ZrTaB4 (zirconium tantalum boride) [P6/mmm], partner: Zn(0001) | a learned potential, on a structure that it relaxed and DFT didn't | work of adhesion to Zn(0001) from a machine-learning potential (structure relaxed with the potential, not with DFT) 3.03 J m-2
TaWCo6 intermetallic [P-6m2], partner: Zn(0001) | a learned potential, on a structure that it relaxed and DFT didn't | work of adhesion to Zn(0001) from a machine-learning potential (structure relaxed with the potential, not with DFT) 3.34 J m-2